Computed values

amorphous InGaO_x (In/Ga = 3/1), O atom (bonded to 3 In and 1 Ga; 2.88 Å from the defect) at an O vacancy holding two H (charge +2; as one H on metal and a hydroxyl; the missing O was bonded to 2 In and 2 Ga; nearest metals Ga at 1.8 Å, In at 2.4 Å, Ga at 2.4 Å, In at 2.4 Å and Ga at 3.4 Å); r²SCAN (remark: such values missed their lab check; a learned potential made the glass; the sign means little, as η is near 1); electric quadrupole coupling constant C_Q of the O-17 nucleus 2.12 MHz; EFG asymmetry parameter η 0.90
interstitial O near the interface of amorphous Al2O3 on amorphous InGa3Zn2O8, 1.9 Å into the amorphous InGa3Zn2O8 from interface 1, bonded to 2 Ga + 1 Zn at charge +1, bonded to 1 Ga + 1 In + 1 Zn at charge -2; TASK (remark: one site in one model; shallow levels aren't counted; includes a wider rearrangement of the stack; the defect moves or rebonds away from this site); preferred charge state for a Fermi level at the valence band top of amorphous InGa<sub>3</sub>Zn<sub>2</sub>O<sub>8</sub> 1 e; charge state of lowest formation energy at the conduction band minimum of amorphous InGa<sub>3</sub>Zn<sub>2</sub>O<sub>8</sub> -2 e
β-Si3N4(0001) with 6.0 NH2 and 6.0 NH per nm², band of the wag of NH2 bonded to Hf (mixed with the torsion of NH2 bonded to Hf; one mode per cell) at the reacting site after the step N-HfCl2(NH2)* + NH3 → N-HfCl(NH2)2* + HCl (earlier: HfCl4 binds at N-H and loses Cl as HCl, then NH3 replaces the grafted group's Cl with NH2, releasing HCl), 1.5 nm² cell; GGA-PBEsol (remark: not checked against measurements; the product may have lower forms; less sure, as it couples to atoms that were held; rough, from few k-points); in-plane infrared intensity I<sub>x</sub> + I<sub>y</sub> per cell 9.9 km/mol
Ir-doped Cu(110) (one substitutional dopant, site 3.7 Å below the surface); rev-vdW-DF2; height of the iridium atom over the uppermost atoms of the pristine surface -3.73 angstrom; Ir off-centering distance 0.01 angstrom; d<sub>min</sub>(Ir–Cu) 2.57 angstrom; partial charge on Ir from Bader analysis -0.56 e; maximum host-atom displacement 0.05 angstrom
the transition state of the gas-phase ligand exchange Nb(CH3)3Cl2 + Zn(C2H5)2 → Nb(C2H5)(CH3)2Cl2 + Zn(C2H5)(CH3), singlet path; ωB97X-D3(BJ); Mayer bond order of the additional Cl–Zn bond between the two reactants 0.52; sum of Hirshfeld atomic charges Σq over the fragment from reactant 1 -0.07 e
amorphous GaZnO_x (Ga/Zn = 2/1), O atom (bonded to 2 Ga and 1 Zn; 3.58 Å from the defect) at an O vacancy (charge 0; the missing O was bonded to 3 Ga; nearest metals Ga at 1.5 Å, Ga at 1.9 Å, Ga at 2.2 Å, Ga at 3.1 Å and Zn at 3.4 Å); LAK on r2SCAN geometries (remark: such values missed their lab check; a learned potential made the glass; includes a lasting rearrangement of the glass); electric quadrupole coupling constant C_Q of the O-17 nucleus 4.95 MHz
cobalt aluminide in Pm-3m, cubic, Ar<sub>i</sub> migration; r2SCAN + harmonic transition-state theory (remark: not checked against measurements; run without spin, though r2SCAN would give the crystal moments; the small cell strains the interstitial, raising its energy; the small cell strains the saddle, raising its energy; most of the impurity would be trapped at vacancies, so a measured diffusivity would be lower); log10 of the diffusion coefficient in m²/s at 100 °C -10.5; log10 of the diffusion coefficient in m²/s at 400 °C -9.0; log10 of the diffusion coefficient in m²/s at 800 °C -8.3; activation energy for diffusion from the Arrhenius slope at 400 °C 0.25 eV; common logarithm of the diffusion frequency factor D₀ in m²/s at 400 °C -7.1
α-cristobalite SiO2(101) with 4.9 single silanols per nm², band of the Si-O stretch of O bonded to Ru and Si (one mode per cell) at the reacting site after the step O-H* + RuCp2 → O-Ru(C5H5)* + CpH, 1.6 nm² cell; rev-vdW-DF2 (remark: such values missed their lab check in r2SCAN+rVV10; the product may have lower forms); harmonic vibrational frequency 981 cm-1
CH<sub>2</sub>N* dissociating to CH<sub>2</sub>* + N* on Al/Cu-terminated η2-CuAl(001) (b < c < a); r2SCAN+rVV10//rev-vdW-DF2 (remark: not checked against measurements); reaction energy with each species adsorbed separately 0.00 eV
amorphous In-Ga-Zn oxide (In:Ga:Zn = 2:1:3), O atom (bonded to 2 Ga and 2 Zn; 3.48 Å from the defect) at an O vacancy holding one H (charge -1; as H on metal; the missing O was bonded to 1 In, 1 Ga and 1 Zn; nearest metals Zn at 1.7 Å, Ga at 1.7 Å, In at 2.3 Å, In at 2.8 Å and Zn at 3.2 Å); r²SCAN (remark: such values missed their lab check; a learned potential made the glass; it may ionize in a larger cell; metals trap two of the electrons, and in HSE06 such forms are almost never as stable as charge +1); electric quadrupole coupling constant C_Q of the O-17 nucleus -2.85 MHz; EFG asymmetry parameter η 0.73
aqueous conversion of [Ce(H2PO4)2(H2O)6]⁺ (square antiprismatic, doublet, ligand bound by 2 phosphoryl O, protonated at phosphoryl O ×4) to [Ce(H2PO4)2(H2O)7]⁺ (capped square antiprismatic, doublet, ligand bound by 2 phosphoryl O, protonated at phosphoryl O ×4), balanced by liquid water; ligand, in any protonation state: phosphate; ωB97M-V/SMD//B3LYP-D4 with 12 explicit outer waters and a learned potential's vibrations (remark: not checked against measurements; unsure by about 10 kJ/mol); standard Gibbs energy difference (products − reactants) at 25 °C 4.0 kJ/mol
interstitial C near the interface of Al2O3 on 4H-SiC(0001), 5.4 Å into the 4H-SiC from interface 2, the C face, (000-1), of 4H-SiC against Al2O3, bonded to 1 C + 2 Si at charge +2, bonded to 4 Si at charge -2; HSE06 (remark: one site in one model; its depth differs with its charge; this method missed its lab check); U_eff (q = +1) 0.74 eV; U_eff (q = 0) 1.04 eV
shorted MIM capacitor with a wurtzite ZnO(0001) dielectric and Mo(110) electrodes, 8 cation planes thick, bcc Mo strained to fit the film, single domain, planes counted from the interface that the polarization points away from; r2SCAN+rVV10 (remark: not checked against measurements; an interface reacted); DOS at the Fermi level in cation layer 1 0.048 per eV per cation; DOS at the Fermi level in cation layer 2 0.012 per eV per cation; DOS at the Fermi level in cation layer 3 0.015 per eV per cation; DOS at the Fermi level in cation layer 4 0.015 per eV per cation; DOS at the Fermi level in cation layer 5 0.013 per eV per cation; DOS at the Fermi level in cation layer 6 0.0090 per eV per cation
near-interface O vacancy complexed with 2 H atoms for HfO<sub>2</sub>/SiO<sub>2</sub> on Si<sub>0.75</sub>Ge<sub>0.25</sub>(001) strained to Si, 1.3 Å from SiO<sub>2</sub>/Si<sub>0.75</sub>Ge<sub>0.25</sub> interface 1 on the upper (001) face of Si<sub>0.75</sub>Ge<sub>0.25</sub>, within the amorphous SiO<sub>2</sub>; HSE06 (remark: one site in one model; not checked against measurements); energy of reaction for passivation, with the atomic chemical potential fixed by H<sub>2</sub> molecules and E<sub>F</sub> at the centre of the Si<sub>0.75</sub>Ge<sub>0.25</sub> band gap (negative if energy is released) -1.41 eV
reaction Si2H6* + F* → SiH3SiH2* + HF* on Si-terminated IrSi(011) (axes b < a < c) precovered with 5.1 F per nm², lateral cell area: 1.57 nm²; harmonic transition-state theory on rev-vdW-DF2 (remark: this method missed its lab check on clean surfaces' barriers; a bond is so stretched that an adsorbate may be little more than its pieces; the barrier may be too high, as the path starts above the reactants' lowest state; the saddle has no imaginary mode on a rigid slab; DFT didn't follow the whole path); log10 of the site-normalized backward rate constant in s⁻¹ at unit coverages, 300 °C -6.2
WC in P-6m2, Ge migration by the vacancy mechanism, on W's site, paired with a vacancy of W; PBEsol on r2SCAN geometries (remark: the same calculation in r2SCAN missed its lab check); activation energy for diffusion with a frozen-in vacancy concentration 2.85 eV